DFT results

- AgScZrS₄ (#74), temp. 600 K: r²SCAN frequency below which heat is carried in 100 nm grains (50%) 44 cm-1, frequency below which heat is carried in 100 nm grains (90%) 178 cm-1
- MgTaRuRh (#216): PBEsol + SOC plasma energy 1.8 eV, root mean square Fermi speed 0.44 ×10⁶ m/s, coupling weighted logarithmic mean phonon energy 19 meV, coupling weighted root mean square phonon energy 22 meV, lambda times mean square phonon energy 21 meV², phonon energy below which half of lambda lies 20 meV
- NiPdF6 (R-3), at 300 K: r2SCAN+U lattice thermal conductivity (a) 11 W/(m K), lattice thermal conductivity (b) 11 W/(m K), lattice thermal conductivity (c) 16 W/(m K)
- HgZnTe2 (Cm), holes: r2SCAN + SOC (remark: The undoped crystal's own electrons and holes change the coefficient by 10 μV/K or more up to 10¹⁸ per cm³ at 600 K and up to 10¹⁹ at 900 K, and the second set's often at heavier doping and lower temperature too. Those values, of which some even have their sign reversed, hang on the gap, and on giving electrons and holes the same relaxation time. r2SCAN usually makes a gap too narrow. HSE06 gives these bands a gap of 0.72 eV) highest power factor over relaxation time (300 K) 4.7 ×10¹⁰ W/(m K² s), highest power factor over relaxation time (600 K) 15 ×10¹⁰ W/(m K² s), highest power factor over relaxation time (900 K) 27 ×10¹⁰ W/(m K² s)